First-principles data

crystal  symmetry  functional  separation of the two highest valence bands in the VBM spin channel [eV]
LaCrO3  R-3c  r²SCAN+U  0.04
KCuPdF6  P2  r²SCAN  0.27